formula  space group  functional  theoretical band gap [eV]
monoclinic C$_6$H$_6$N$_2$O$_4$S  No. 9  M06-HF  9.53